Computed values

According to r2SCAN+rVV10//rev-vdW-DF2, the reaction Si2H6* → 2 SiH3* on Co/Si-terminated CoSi(100) precovered with 2.6 acac per nm² (1.56 nm² cell, acac: acetylacetonate) (remark: not checked against measurements; the surface itself rearranges; the layer rearranges into a higher form than its reference, and a lower one may exist; it may split as it lands; the slab's lower magnetic state isn't used) has a surface reaction energy ΔE, each adsorbate in its own cell of -0.33 eV.
At the r2SCAN+rVV10//rev-vdW-DF2 level, the decomposition of surface-bound H2O2 to surface-bound OOH and H on Mo(110) with 4.5 coadsorbed N(CH3)2 per nm² (surface cell area 1.12 nm²) (remark: not checked against measurements) shows a surface reaction energy ΔE, each adsorbate in its own cell of -0.37 eV.